[rev-vdW-DF2] Al(CH₃CH(CH₂)CH₃)2Cl/RhAl(110) (Al/Rh termination) (remark: an adsorbate has partly split): closest Al(ads)–Rh(surf) contact = 2.51 Å, nearest-neighbor distance from adsorbate Al to surface Al = 3.10 Å, closest Cl(ads)–Al(surf) contact = 2.46 Å, closest Cl(ads)–Rh(surf) contact = 2.59 Å, longest aluminum-carbon bond length in the adsorbate = 2.01 Å, max. C-C bond length (adsorbate) = 1.53 Å